Compound, Space group, Method, Electronic permittivity by r2SCAN
orthorhombic Ba2ZnMoO6 (barium zinc molybdenum oxide), Pmc2_1, r²SCAN, 4.01